Calculated properties

1. gas-phase FeBr(CO) fragmenting into Fe(CO) and atomic bromine: B2GP-PLYP-D3(BJ)//ωB97X-D3(BJ) (remark: not checked against measurements; a ground state's spin is unsure) dissociation energy at 0 K 4.37 eV
2. substitutional V on the Mo site next to a vacancy of S in a freestanding 2H-MoS₂ monolayer: DFT-HSE06 (remark: may be a broken-symmetry spin state; such sites, shapes and spins missed their lab check) total spin moment, charge state +1 0.0 μ_B, total spin moment, charge state -2 1 μ_B
3. an extra Cu atom in organosilicate glass (SiCOH) with CH2 as a quarter of its bridges, charge -1, Fermi level at mid-gap, mean over cells' lowest sites: HSE06 on r2SCAN geometries (remark: not checked against measurements; the glass is a bond-switching model) solution energy relative to an isolated Cu atom 0.26 eV
4. reaction Ir(EtCp)(cod)* → Ir(cyclo[C(CHCH3)CHCHCHCH])(cod)* + H* on Ir(111) precovered with 5.0 O per nm², 1.61 nm² cell, cod: 1,5-cyclooctadiene: rev-vdW-DF2 (remark: this method missed its lab check on clean surfaces' barriers) activation barrier relative to the adsorbed reactant 0.95 eV, difference in gas-referenced transition-state energy between the covered and clean surfaces (covered − clean) 0.23 eV
5. pyrrole adsorbed on Si(100)-(2×1), with one OH and one H on each dimer, and every OH on the same side of the row, non-dissociative adsorption, θ = 0.85 nm⁻²: HSE06-D3//r2SCAN+rVV10 (remark: not checked against measurements) adsorption energy (negative if bound) -0.64 eV
6. Ca5Au2 (space group C2/c), r2SCAN structure, axes b < c < a: PBEsol + Boltzmann transport with a constant mean free path (remark: the same calculation in r2SCAN missed its lab check; the mean Hall coefficient's sign depends on the scattering that is assumed) Hall carrier concentration n_H at 295 K (from the magnitude of the mean R_H) 3.93 ×10²² cm⁻³, Hall-effect mobility at 295 K per nm of carrier mean free path 0.693 cm²/Vs
7. clean Cu(111), reaction C11H19O2* + H2 → Hthd + H* at a full inhibitor layer of 2,2,6,6-tetramethyl-3,5-heptanedione (enol) (bound by Hthd → C11H19O2* + ½ H2; 1.3 per nm²), 1.48 nm² supercell, gas pressure 10 Pa: transition-state theory on rev-vdW-DF2//r2SCAN+rVV10 (remark: r2SCAN+rVV10 missed its lab check on layers' densities and losses) log10(net TOF / s⁻¹) at 150 °C, without competing reactions -1.4, log10(net TOF / s⁻¹) at 250 °C, without competing reactions -0.6, log10(net TOF / s⁻¹) at 350 °C, without competing reactions 0.0, log10(net TOF / s⁻¹) at 450 °C, without competing reactions 0.4
8. non-crystalline InGaZnO₄, In atom (bonded to 6 O; 2.70 Å from the defect) at interstitial H (charge -1; as a hydroxyl; nearest metals Zn at 2.6 Å, Zn at 2.7 Å, In at 2.7 Å, In at 2.9 Å and Zn at 3.4 Å): LAK on r2SCAN geometries (remark: such values missed their lab check, which had only other elements; a learned potential made the glass; it may ionize in a larger cell; metals trap two of the electrons, and in HSE06 such forms are almost never as stable as charge +1) ¹¹⁵In C_Q -262 MHz
9. the gas-phase dissociative ionization e⁻ + GaCl(OMe) → Ga(OMe)⁺ + Cl + 2 e⁻: ωB97M-V//ωB97X-D3(BJ) (remark: not checked against measurements) reaction threshold energy from thermochemistry at 0 K 10.99 eV
10. cleavage of hydrogen from surface-bound CH₂C(CH₂)NH, with CH₂C(CH₂)N and H both staying adsorbed, on NiSi₂(111) terminated by silicon: harmonic transition-state theory on r2SCAN+rVV10//rev-vdW-DF2 (remark: the same calculation in rev-vdW-DF2 missed its lab check on barriers) log10(k_1/s⁻¹), forward step, T = 200 °C -0.2, log10(k_1/s⁻¹), forward step, T = 300 °C 2.2, log10(k_1/s⁻¹), forward step, T = 400 °C 3.8, log10(k_rev/s⁻¹) at 300 °C, per site at unit coverages 4.0
11. a (111) superlattice of perovskite SrTiO3 and BaZrO3, 3 and 1 cation planes in turn, stress-free, space group R3: DD-PBE0 on r2SCAN+rVV10 geometries (remark: not checked against measurements) calculated energy band gap 3.72 eV
12. gaseous RuCl2(OH), name: dichloro(hydroxo)ruthenium: ωB97M-V without VV10//ωB97X-D3(BJ) (remark: a ground state's spin is unsure) permanent electric dipole moment 2.00 D
13. monoclinic HfO2 (space group P21/c), Co on Hf's site, charge +1, spin 1, about C1 symmetry, nucleus: O with 1 Co at 1.97 Å and 2 Hf at 2.36 to 2.37 Å, 1.97 Å from the atom with the most spin: DFT-HSE06 (remark: a lower, rearranged state exists; the ground state is unsure) isotropic ¹⁷O hyperfine constant A_iso -28.8 MHz, anisotropic ¹⁷O hyperfine coupling constant b (A∥ = a + 2b) -65.5 MHz, ¹⁷O C_Q -13.3 MHz, asymmetry of the EFG tensor 0.64, integrated spin magnetization in the atom's Voronoi volume 0.881 electrons, s-orbital spin population in the atom's PAW sphere 0.014 electrons
14. Ru(0001) with a quarter monolayer of atomic oxygen adsorbed at hcp hollows in a (2×2) arrangement, surface Ru atom (bonded to H and 9 Ru; 1.2 Å below the adsorbate-free surface's top heavy atom; one of 3 alike) beside intact adsorbed GaEt3, surface coverage 0.99 nm⁻²: r2SCAN+rVV10 (remark: at best metastable, as a reacted form is lower) bonded Ru–H distance 2.01 Å, shortest Ru–Ru bond 2.57 Å, longest Ru–Ru bond 2.71 Å
15. Mg substituting for Ni at the Σ5 (310)[001] symmetric tilt grain boundary in CsCl-type NiAl, one solute atom per 0.78 nm²: DFT-PBEsol (remark: not checked against measurements) Rice-Wang strengthening energy per solute atom (positive = strengthening, negative = embrittling), solute left at its as-cleaved site -1.59 eV
16. an isolated pair of neutral Ge and In atoms, lowest electronic state found, classical scattering by the repulsive part of the potential, Ge striking In at rest, by laboratory energy: scalar-relativistic r2SCAN (remark: not checked against measurements; the basis may hold a barely bound electron too tightly) S_n(E = 4898 eV) 1970 eV Å²